BaYCuS3 (space group Cmcm, orthorhombic); DD-r2SCANH with spin-orbit coupling; excess of the smallest direct bandgap over the fundamental bandgap at the DD-r2SCANH level 0.23 eV
HgZn2S3 (space group Cc); DD-r2SCANH with spin-orbit coupling; excess of the smallest direct bandgap over the fundamental bandgap at the DD-r2SCANH level 0.00 eV
Sr6YAl(BO3)6 (space group R-3); DD-r2SCANH with spin-orbit coupling; excess of the smallest direct bandgap over the fundamental bandgap at the DD-r2SCANH level 0.02 eV
ordered Ba0.2Sr0.8O (space group C2/m, monoclinic); DD-r2SCANH with spin-orbit coupling; excess of the smallest direct bandgap over the fundamental bandgap at the DD-r2SCANH level 0.04 eV
LiAlTiO4 (space group P4322); DD-r2SCANH; excess of the smallest direct bandgap over the fundamental bandgap at the DD-r2SCANH level 0.03 eV
ordered ZnTe0.25Se0.75 (space group P-43m, cubic); DD-r2SCANH with spin-orbit coupling; excess of the smallest direct bandgap over the fundamental bandgap at the DD-r2SCANH level 0.00 eV
Ba3GaN3 (space group P63/m); DD-r2SCANH with spin-orbit coupling; excess of the smallest direct bandgap over the fundamental bandgap at the DD-r2SCANH level 0.11 eV
O3-NaRhO2 (space group R-3m, rhombohedral); DD-r2SCANH with spin-orbit coupling; excess of the smallest direct bandgap over the fundamental bandgap at the DD-r2SCANH level 0.13 eV
Sr3Zr2O7 (space group I4/mmm, tetragonal); DD-r2SCANH with spin-orbit coupling; excess of the smallest direct bandgap over the fundamental bandgap at the DD-r2SCANH level 0.27 eV
Bi14Mo5O36 (space group C2); DD-r2SCANH with spin-orbit coupling; excess of the smallest direct bandgap over the fundamental bandgap at the DD-r2SCANH level 0.04 eV
Cd3TeSe2 (space group Cmc21); DD-r2SCANH with spin-orbit coupling; excess of the smallest direct bandgap over the fundamental bandgap at the DD-r2SCANH level 0.00 eV
I-copper tungsten selenide; DD-r2SCANH with spin-orbit coupling; excess of the smallest direct bandgap over the fundamental bandgap at the DD-r2SCANH level 0.23 eV
Ba4SnS5 (space group I4, tetragonal); DD-r2SCANH with spin-orbit coupling; excess of the smallest direct bandgap over the fundamental bandgap at the DD-r2SCANH level 0.43 eV
LiMgVO4 (space group Cmcm, orthorhombic); DD-r2SCANH; excess of the smallest direct bandgap over the fundamental bandgap at the DD-r2SCANH level 0.15 eV
ZnBeSe2 (space group I-42d, tetragonal); DD-r2SCANH with spin-orbit coupling; excess of the smallest direct bandgap over the fundamental bandgap at the DD-r2SCANH level 0.00 eV
Bi2SeS2 (space group R-3m, rhombohedral); DD-r2SCANH with spin-orbit coupling; excess of the smallest direct bandgap over the fundamental bandgap at the DD-r2SCANH level 0.00 eV